Computed values

With r²SCAN, we obtain for substitutional selenium on the polonium site (next to 2 La and 4 Y) in Y3LaPo4 (Pm-3m, no. 221) (1 in 16) a density of states within about 0.4 eV of the Fermi energy of 0.658 states/eV per atom.
Calculations on a (110)-oriented surface of AuLaSrGe (F-43m, no. 216) (10.6 Å film) with HSE (remark: doubtful: it includes the strain energy of another functional's geometry) yield a surface energy per unit area of 0.66 J m⁻².